DFT results

r2SCAN on HSE06 geometries run on anatase TiO2, point defect Fe_Ti, charge -2, spin 2, about D2d symmetry, nucleus: Ti with 6 O at 1.87 to 2.02 Å, 3.02 Å from the atom with the most spin, mean of 4 alike (remark: hardly checked against measurements for such a metal; in a test radical the isotropic part was over 25% off the all-electron value) finished: A_iso(⁴⁷Ti) = -0.48 MHz, axial component of the ⁴⁷Ti hyperfine tensor, (A∥ − a_iso)/2 = -0.25 MHz